Calculated properties

We ran rev-vdW-DF2 on NH2 adsorbed on Ru(0001) precovered with 1.3 cod per nm² (1.59 nm² cell, cod: 1,5-cyclooctadiene) and found that its Bader charge on the adsorbate (net) is -0.36 e, its adsorption-induced work function shift Δφ is -0.17 eV and its upper end of the adsorbate's harmonic vibrational spectrum is 3406 cm^-1.

When Zn at the Rh/SiO2 coincidence phase boundary, (111) plane of Rh against the O-terminated (0001) plane of α-quartz SiO2 (0.81 nm² of interface per solute atom, surface cell ratio 13:4, relative rotation 13.9°, residual SiO2 strain -1.5% / -1.5%) is calculated with GGA-PBEsol (remark: the same calculation in r2SCAN missed its lab check; an idealized interface, with no sites tried inside the SiO2; the fracture surfaces are metastable; the bare oxygen-rich face may have a lower form), the Rice-Wang ΔW_sep per solute, solute retained on the cleaved Rh surface (< 0 embrittling) is -0.68 eV.

We ran HSE on the complex formed by substitutional In on the Ga site and the Ga vacancy in hexagonal GaN (charge -1, spin 1, about Cs symmetry, nucleus: Ga with 4 N at 1.92 to 1.95 Å, 1.93 Å from the atom with the most spin, mean of 2 alike) (remark: the isotropic part lacks core polarization) and found that its A_iso(⁶⁹Ga) is -48.3 MHz and its Ga-69 dipolar hyperfine constant A_dip (A∥ = A_iso + 2A_dip) is 1.77 MHz.

When Ba- and W-codoped o-ZrO2 (Pca2₁), Ba at 6.25% and W at 6.25% of the cation sublattice (0 GPa, one Zr28Ba2W2O64 quasirandom supercell, lowest of the unconstrained ferroelectric switching paths found, 32 formula units) is calculated with GGA-PBEsol (remark: not checked against measurements; its saddle is one of uniform reversal), the ferroelectric switching barrier is 2.5 meV per formula unit.

When an O atom (neighbours Zn at 1.88 Å (which has 3 O), Zn at 1.90 Å (4 O), Zn at 1.92 Å (4 O); 3.35 Å from the defect) at an O vacancy (charge 0; the missing O was bonded to 4 Zn; nearest metals Zn at 1.6 Å, Zn at 1.7 Å, Zn at 1.8 Å, Zn at 2.0 Å and Zn at 3.4 Å) in a-InZnO (In:Zn = 1:5) (spectrum broadened by 1 eV, photon energies calibrated using the experimental ZnO peak) is calculated with LAK with a full core hole on r2SCAN geometries (remark: not checked against measurements; a learned potential made the glass), the maximum cross-section σ_max of the 1st of 4 O K-edge absorption peaks is 0.67 Mb, the X-ray absorption cross-section σ at the 2nd of 4 O K-edge peaks is 0.81 Mb, the absolute height of the 3rd of 4 oxygen K-edge absorption peaks is 0.40 Mb and the O K-edge XAS intensity at the top of peak 4 of 4 (as a cross section) is 0.41 Mb.

When zinc blende GaN co-doped with 25% Ca and 12.5% Nb on the cation sites (no applied stress, one SQS realization with cell contents Ga30Ca12Nb6N48) is calculated with r2SCAN+rVV10, the average Bader charge of Ga is 1.60 e, the average Bader charge of Nb is 2.31 e, the average Bader charge of Ca is 1.45 e and the average Bader charge of N is -1.65 e.

We ran r2SCAN with semicore states on an O atom (bonded to 2 In and 2 Zn at 1.93 to 2.49 Å) in a-InZnO (In:Zn = 5:1) (defect-free quenched configuration #7) (remark: such values missed their lab check; a learned potential made the glass) and found that its NQCC C_Q for ¹⁷O is -2.88 MHz.

We ran HSE06 ΔSCF on an O atom (bonded to 2 Si at 1.61 to 1.62 Å with an angle of 142°; 4.8 Å from the defect's centre; 1.1 Å into the amorphous SiO2 from the Si0.75Ge0.25/SiO2 interface at the channel's upper face) at a Si vacancy with added 3 H (charge +1; 2.9 Å into the Si0.75Ge0.25 from the Si0.75Ge0.25/SiO2 interface at the channel's upper face) in a stack of HfO2/SiO2 on Si0.75Ge0.25(001) strained to Si (remark: atoms' shifts narrowly missed their lab check; one small model of the interface; the alloy is an ordered stand-in) and found that its O 1s binding energy shift with respect to the average peak position within the amorphous SiO2 on top of the channel without the defect is -0.41 eV.

We ran rev-vdW-DF2 on an ordered monolayer of the thiol C6H6S (R-SH → RS* + ½ H2, R = phenyl) on clean Ta(110) single-crystal surface (remark: not checked against measurements; a small difference, which magnifies errors; at one density or more, a ring has leant over, and binds through its carbons; at one density or more, a packing with broken molecules is lower, so the layer may not last) and found that its reaction energy per additional molecule as coverage goes from 3.72 to 4.35 nm⁻² (negative if favourable) is -0.8 eV.

When an O atom (bonded to 3 Ga; 2.96 Å from the defect) at an O vacancy with one H 3.9 Å away (charge -1; as H on metal; the missing O was bonded to 3 Ga; the metals nearest to the vacant site are Ga at 1.3 Å, Ga at 1.5 Å, Zn at 1.8 Å, Zn at 3.2 Å and Zn at 3.3 Å) in a-GaZnO (Ga:Zn = 1:1) is calculated with LAK on r2SCAN geometries (remark: such values missed their lab check; a learned potential made the glass; metals trap two of the electrons), the NQCC C_Q for ¹⁷O is 4.72 MHz.

We ran DD-r2SCAN + one-dimensional multiphonon theory with HSE06 coupling on Mg on Sn's site in rutile SnO2 (P42/mnm) (net spin 2 μB at charge 0 and 1 μB at charge -1) (remark: the carrier changes its orbital on the way; from an extrapolated curve; other routes probably dominate; such values missed their lab check badly, and real capture can be far faster) and found that its electron-capture cross section of the 0 charge state at 300 K, direct multiphonon process is 9.2e-22 cm².

When CdTe (F-43m) with Na on 1.56% of the Cd sites (2.3×10²⁰ cm⁻³) (periodic array of neutral dopants, at the undoped r2SCAN+rVV10 lattice, no spin-orbit coupling) is calculated with LAK on r2SCAN geometries (remark: not checked against measurements), the Fermi energy measured down from the top of the valence band in the dopant-free host with as many holes and a uniform neutralizing background is 0.080 eV.

When the HF-mediated scission of the Si–O bond of Si(C6H5)(OH)2-OSiH3, a cluster model of a low-κ film or a silane monolayer, in water (associative pathway, 3 additional explicit waters, etchant concentration 1 mol/L) is calculated with ωB97M-V/SMD//B3LYP-D4 (remark: this method missed its lab check), the ΔE‡_elec(gas) contribution to ΔG‡ (25 °C) is -9.0 kJ/mol, the implicit solvation term in ΔG‡ (25 °C) is -3.5 kJ/mol, the ZPE contribution to ΔG‡ at 25 °C is 9.0 kJ/mol, the thermal enthalpy term ΔH‡_therm of the Gibbs energy of activation at 25 °C is -1.9 kJ/mol and the −TΔS contribution to ΔG‡ at 25 °C is 57.9 kJ/mol.

We ran harmonic transition-state theory on optB88-vdW//rev-vdW-DF2 on the reaction Rh(C2H4)2(acac)* + O* → Rh(C2H4)2* + CH3C(O)2CHC(CH3)O* on Rh(100) (acac: acetylacetonate) (remark: the same calculation in rev-vdW-DF2 missed its lab check on barriers; only an estimate, as no saddle converged) and found that its common logarithm of the rate constant of the forward reaction in s⁻¹ per site, at 200 °C and unit coverages is -5.4, its common logarithm of the rate constant of the forward reaction in s⁻¹ per site, at 300 °C and unit coverages is -2.2, its common logarithm of the rate constant of the forward reaction in s⁻¹ per site, at 400 °C and unit coverages is 0.1 and its 300 °C reverse rate constant per site at unit coverages, log10(k/s⁻¹) is -3.7.

We ran r2SCAN+rVV10//rev-vdW-DF2 on AlH(CH3)2 adsorbed on Al/Ir-terminated IrAl(110) precovered with 3.9 Al per nm² (1.02 nm² cell) (remark: the same calculation in rev-vdW-DF2 missed its lab check on clean surfaces; it may split as it lands; a bond is so stretched that an adsorbate may be little more than its pieces; the clean surface was searched harder than the layer) and found that its ΔΔE_ads vs. clean surface (positive = weaker binding) is 1.18 eV.

When the aqueous cleavage of the Si-O bond of Si(OH)3-OSi(OSiH3)3 (a cluster model of SiO2) by water (helped by H3PO4) (3 further explicit waters, etchant at 1 mol/L, associative path) is calculated with PBE0-D3(BJ)/SMD//B3LYP-D4 (remark: this method missed its lab check), the ΔG(separated reactants → reactant complex) at 25 °C is 5.9 kJ/mol, the ΔG of TS1 for Si-O bond formation at 25 °C with respect to the separate reactants is 65.6 kJ/mol, the Gibbs energy of the addition intermediate at 25 °C measured from the isolated reactants is 53.5 kJ/mol, the ΔG‡ of TS2 (Si–O scission with 2 H transfers, 25 °C) measured from the separated reactants is 64.0 kJ/mol and the ΔG(separated reactants → product complex) at 25 °C is 23.2 kJ/mol.

We ran ωB97M-V with measured sublimation enthalpies and rev-vdW-DF2's formation energy of the solid on the net deposition reaction MoCl4(g) + 10/3 SiH3N(CH3)2(g) = MoSi2(s) + 4/3 SiCl3N(CH3)2(g) + 2 CH3NCH2(g) + 6 H2(g) (remark: this method missed its lab check) and found that its reaction enthalpy at 298 K is -3.15 eV.

When one impact of a neutral 25 eV Ne atom on SiO2 (amorphous, 1.4 free OH/nm²) (incidence along the surface normal, impact parameter 0.34 Å with respect to O at 0.6 Å depth and 1.46 Å with respect to Si at 1.2 Å depth, surface temperature 0 K, depth counted downward from the top host atom) is calculated with r2SCAN molecular dynamics (remark: one trajectory, not a mean; a learned potential made the glass), the shortest projectile–atom distance in the 0.8 fs snapshot is 2.83 Å, the shortest projectile–atom distance in the 5.1 fs snapshot is 2.19 Å, the shortest projectile–atom distance in the 9.4 fs snapshot is 1.58 Å, the shortest projectile–atom distance in the 13.6 fs snapshot is 1.34 Å, the shortest projectile–atom distance in the 16.9 fs snapshot is 1.62 Å and the shortest projectile–atom distance in the 29.6 fs snapshot is 2.18 Å.

We ran HSE06 (partly with r2SCAN force constants) + T-matrix on substitutional Fe on the Al site in alpha-Al2O3 (uncharged, 5 unpaired e⁻) (remark: not checked against measurements; leaves out scattering by the defect's spin or reorientation) and found that its lowest-lying phonon scattering resonance frequency, phase-shift derived, sharp or broad is 7.3 THz.

We ran r2SCAN on HSE06 geometries on the complex formed by substitutional N on the O site and substitutional N on the O site in hafnon (HfSiO4) (charge +1, spin 1/2, about C1 symmetry, nucleus: N with 1 N at 1.37 Å, 1 Si at 1.78 Å and 1 Hf at 2.14 Å, part of the defect and with the most spin) (remark: a lower, rearranged state exists) and found that its ¹⁴N nuclear quadrupole coupling constant is -4.26 MHz and its site spin magnetisation (Voronoi-cell integration) is 0.599 electrons.

We ran DD-r2SCAN on an Al-on-N antisite in wurtzite AlN (P63mc) (total magnetization (μB): 1 for q = +3, 0 for q = +2, metastable minimum for q = +2) (remark: one charge is never the lowest (negative U); a lower electronic state was found; such barriers missed their lab check, and real ones can be far lower) and found that its Marcus-theory energy barrier to electron capture, initial charge +3 is 2.00 eV, its classical hole capture barrier at charge +2 from the configuration coordinate diagram is 1.74 eV and its non-radiative hole-capture barrier by Marcus theory, starting from charge state +2 is 1.40 eV.

We ran r²SCAN on H-decorated O vacancy near the interface of amorphous La2O3 on amorphous SiO2 (at a depth of 1.8 Å in amorphous La2O3 from interface 1) (remark: one site in one model; a metastable level in HSE06; the passivant doesn't stay bonded at the defect; a nearby site is lower; a lower state of another sort isn't counted; includes a wider rearrangement of the stack; an unsure charge correction; the same calculation in HSE06 missed its lab check) and found that its ε(+2/+1) − E_VBM, a-La2O3 is 1.27 eV.

When B on O's site in cubic Sc2O3 (Ia-3) is calculated with r2SCAN with HSE06 band edges (remark: a further charge may be stable), the highest stable charge state is 5 e and the lower limit of the stable charge states is -3 e.

We ran r²SCAN on S1 Zn1 (F-43m) (under [100] uniaxial tensile stress) (remark: past the first instability in r2SCAN) and found that its ΔV/V0 at 47.5% tensile strain is 24.1 %, its ΔV/V0 at 50% tensile strain is 25.6 %, its ΔV/V0 at 52.5% tensile strain is 27.2 %, its ΔV/V0 at 55% tensile strain is 27.9 % and its ΔV/V0 at 57.5% tensile strain is 27.3 %.

We ran HSE on Ga-on-Hf substitutional defect near the amorphous HfO2/amorphous InGaZnO4 heterointerface (0.6 Å deep in the a-HfO2 layer measured from interface 2, bonded to 8 O) (remark: one site in one model) and found that its net spin magnetic moment in charge state +1 is 0.00 Bohr magnetons, its d_min of the Ga atom (bond to O, q = +1) is 1.871 Å and its intrinsic atomic orbital (IAO) partial charge of Ga in charge state +1 is 1.04 e.

We ran r2SCAN with HSE06 band edges + a hydrogenic model with r2SCAN's band mass on substitutional Se on the P site in zinc-blende AlP (growth conditions chosen to minimise the dopant's formation energy, chemical potentials of -1.68 eV (Se) and -1.49 eV (P) referenced to the elements) (remark: not checked against measurements) and found that its formation energy at the VBM for charge state 0 is 0.83 eV.

We ran harmonic transition-state theory on optB88-vdW//rev-vdW-DF2 on the reaction H2O* + O* → 2 OH* on Ir(111) precovered with 9.7 O per nm² (lateral cell area: 1.03 nm²) (remark: the same calculation in rev-vdW-DF2 missed its lab check on clean surfaces' barriers; the layer rearranges into a higher form than its reference, and a lower one may exist; the search may have missed a lower arrangement of the layer) and found that its common logarithm of the rate constant of the forward reaction in s⁻¹ per site, at 200 °C and unit coverages is 11.5, its common logarithm of the rate constant of the forward reaction in s⁻¹ per site, at 300 °C and unit coverages is 11.6, its common logarithm of the rate constant of the forward reaction in s⁻¹ per site, at 400 °C and unit coverages is 11.7 and its 300 °C reverse rate constant per site at unit coverages, log10(k/s⁻¹) is 11.0.

We ran G0W0@ωB97X-D3(BJ)//ωB97X-D3(BJ) on gaseous BH2(NH2) (name: aminoborane) and found that its binding energy of the occupied level numbered 1 from the HOMO, degenerate sets counted once is 11.5 eV, its binding energy of the occupied level numbered 2 from the HOMO, degenerate sets counted once is 12.2 eV, its binding energy of the occupied level numbered 3 from the HOMO, degenerate sets counted once is 14.3 eV, its binding energy of the occupied level numbered 4 from the HOMO, degenerate sets counted once is 17.8 eV and its binding energy of the occupied level numbered 5 from the HOMO, degenerate sets counted once is 18.2 eV.

When interstitial O near the amorphous-SiO2-on-amorphous-InGaZnO4 interface (model 2) (0.4 Å deep in the amorphous SiO2 measured from interface #2, number of bonds: 2 to O for charge +2 e, 1 to Si and 2 to Zn for charge -2 e) is calculated with HSE (remark: one site in one model; this method missed its lab check; includes rebonding), the configuration coordinate displacement ΔQ for the +2/+1 transition is 13.3 amu^½ Å.

When the reaction Al-O + HCl → Al-Cl + H-O of one molecule with one Al-O bond in HfAl2O5 (amorphous) (at a representative 1.8 Å Al–O bond, with the attacked Al coordinated by 5 O, and the leaving O by 2 Al and 1 Hf at 101° and 103° to that bond) is calculated with r2SCAN+rVV10 (remark: this method missed its lab check on reaction energies; a learned potential made the glass; other bonds change too; the search is unsure in glasses with a metal; the molecule falls apart with no barrier; the attacked bond doesn't fully break; includes a lasting rearrangement of the glass), the Gibbs energy of reaction ΔrG (25 °C, all partial pressures 1 bar) is 3.19 eV, the Gibbs energy of reaction ΔrG (400 °C, all partial pressures 1 bar) is 3.81 eV and the Gibbs energy of reaction ΔrG (900 °C, all partial pressures 1 bar) is 4.62 eV.

We ran r2SCAN+rVV10 on the band of the rock of CH3 bonded to C (mixed with the rock of CH3 bonded to N; the highest in wavenumber of 3 such; 2 modes per cell) at the reacting site after the step O-H* + Hf(NEtMe)4 → O-Hf(NEtMe)3* + HNEtMe on Si(100)-(2×1), with one OH and one H on each dimer, and every OH on the same side of the row (1.2 nm² cell) (remark: the product may have lower forms) and found that its position of the band's lowest-lying mode in the harmonic approximation is 1088 cm^-1, its highest harmonic frequency in the band is 1106 cm^-1, its ω_harm for an E-field along the surface normal is 1098 cm^-1 and its harmonic vibrational frequency (E ∥ surface) is 1104 cm^-1.

When the complex formed by substitutional La on the Hf site and substitutional Nb on the Hf site in monoclinic HfO2 (P21/c) (charge +2, spin 1, about C1 symmetry, nucleus: O with 3 Hf at 2.13 to 2.29 Å and 1 O at 2.36 Å, with the most spin) is calculated with PBEsol on HSE06 geometries, the isotropic hyperfine interaction with the oxygen-17 nucleus is -9.56 MHz, the A_dip(¹⁷O) (A∥ = A_iso + 2A_dip) is -36.6 MHz, the ¹⁷O nuclear quadrupole coupling e²Qq/h is -7.71 MHz and the site spin magnetisation (Voronoi-cell integration) is 0.499 electrons.